O-covered Mo(110) (0.50 ML, threefold sites, 2×1), surface Mo atom (bonded to O and 10 Mo, and to N of the adsorbate; 1.1 Å below the adsorbate-free surface's top heavy atom) beside reacted SiH3(NMe2) (split into C2H8NSi (on Mo and O) and H (on Mo)), 0.89 nm⁻² coverage | r²SCAN on r²SCAN+rVV10 geometries (remark: other products may be lower) | ground-state Bader charge of Mo 0.28 e | Bader charge on core-ionised Mo, counting the hole's positive charge -0.13 e